Calculated properties

Formula & Symmetry & Case & Method & Mean atomic volume [Å3/atom] \\
\hline
Mo3TiS6Te2 & P3m1, trigonal & biaxial ε_∥ = +3%, (0001) plane & r²SCAN+D3(BJ) & 20.9 \\
ZnCuPt2 & Pmm2, orthorhombic & - & SevenNet-0 (machine-learned potential) & 14.6 \\
epsilon-InSe & P-6m2 & +1% uniaxial strain along [11-20] & r²SCAN+rVV10 & 29.6 \\
K2TeCl4 & I4/mmm & - & LAK & 30.3 \\
In2Al2SbAs3 & P-4m2 & -0.75% uniaxial strain along [001] & r²SCAN+SOC & 26.9 \\
Ca2SrAs2 & P-3m1, trigonal & - & SevenNet-l3i5 (machine-learned potential) & 31.2 \\
Al3Ga2N5 & R3m, rhombohedral & - & PET-OMat-S+D3(BJ) (machine-learned potential) & 10.9 \\
TaNbN2 & P31m & - & HISS & 11.2 \\
Cd2Hg3Te5 & R3m & -3% biaxial strain in the (0001) plane & DFT (PBEsol) & 33.2 \\
ZnK2Cs2Sb2 & R-3m, rhombohedral & - & r2SCAN meta-GGA & 47.6 \\
Nb2Cu4TlKS8 & Pm, monoclinic & biaxial ε_∥ = +2%, (100) plane & r2SCAN meta-GGA & 24.3 \\
Cd5Sn3Se8 & R-3m & +3% biaxial strain in the (0001) plane & r2SCAN meta-GGA & 25.3 \\